wurtzite GaN [P63mc], Cd on Ga's site next to Sc on Ga's site, charge 0, spin 1/2, about Cs symmetry, nucleus: Ga with 4 N at 1.89 to 1.96 Å, 3.92 Å from the atom with the most spin, mean of 2 alike
functional: r2SCAN on HSE06 geometries
quadrupole coupling eQVzz/h of ⁶⁹Ga: -8.56 MHz
net spin on the atom (in its Voronoi cell): -0.001 electrons